{"formula": "Rh2Pt", "sg": "Pnma", "case": "(100) surface, 8.1 Å film", "xc": "PBEsol", "D(E) averaged from about 0.2 eV below to about 0.2 eV above EF [states/eV per atom]": 1.929}
{"formula": "Y4TeSSe4", "sg": "Cm", "xc": "HSE06", "calculated band gap Eg [eV]": 1.89}
{"formula": "(110) Al4PtRh3 surface", "sg": "P4/mmm", "case": "d_slab = 10.4 Å", "xc": "PBEsol", "surface formation energy [J/m²]": 1.91}
{"formula": "BaSrCdPBi", "sg": "Cmc21", "case": "(100) surface, 6.9 Å film", "xc": "PET-OMat-S (machine-learned potential)", "surface formation energy [J/m²]": 0.54}
{"formula": "(010) Ag5Au7 surface", "sg": "C2/m", "case": "d_slab = 4.3 Å", "xc": "LDA", "remark": "doubtful: it includes the strain energy of another functional's geometry", "surface formation energy [J/m²]": 1.77}
{"formula": "AuPO4", "sg": "C2/c", "xc": "HSE06", "calculated widest band gap in the vicinity of the Fermi level [eV]": 3.611, "calculated occupied-unoccupied gap [eV]": 3.611}
{"formula": "(10-10) AlIn2N3 surface", "sg": "P-3m1", "case": "d_slab = 5.4 Å", "xc": "PBEsol", "calculated band gap Eg [eV]": 0.00}
{"formula": "GaAgMg2Ba", "sg": "I4mm", "case": "neutral point defect Ag_Ga, 25-atom cell, μi = μi(pure element)", "xc": "PET-OMat-S (machine-learned potential)", "remark": "doubtful: it relaxed to a cell whose proportions differ from the given one's by over 8%", "formation enthalpy [eV]": 0.01}
{"formula": "(001) orthorhombic NiSi surface", "sg": "Pnma", "case": "d_slab = 5.5 Å", "xc": "HSEsol", "D(E) averaged from about 0.2 eV below to about 0.2 eV above EF [states/eV per atom]": 0.380}
{"formula": "Al4CrHf", "sg": "Pmma", "case": "point defect Sc_Hf, 25% Sc-doped", "xc": "BLYP", "D(E) averaged from about 0.4 eV below to about 0.4 eV above EF [states/eV per atom]": 0.585, "spin polarisation of the electronic states near the Fermi level [%]": -6.74, "net spin magnetic moment per cell [Bohr magnetons]": 4.444, "largest on-site spin moment [Bohr magnetons]": 1.310}
{"formula": "(110) Ni4Ti surface", "sg": "I4/m", "case": "d_slab = 11.9 Å", "xc": "MS1", "calculated band gap Eg [eV]": 0.00}
{"formula": "InSn3Bi", "sg": "P21/m", "case": "(010) surface, 8.0 Å film", "xc": "PBEsol", "remark": "doubtful: the cells may differ in a second way, such as a distortion that only some of them made, so their differences needn't come from the stated change", "⟨dNN⟩ [Å]": 3.058, "geometric slab thickness excluding atomic radii [Å]": 6.701}